We ran PET-OMAD-S+D3(BJ) (machine-learned potential) on K2BrI (C2/m) and found that its formation energy is -1.9 eV/atom.

We ran BLYP+D3 on a free-standing 2D crystal of Ga1 In1 S2 (remark: doubtful: it includes the strain energy of another functional's geometry) and found that its formation energy is -0.7 eV/atom.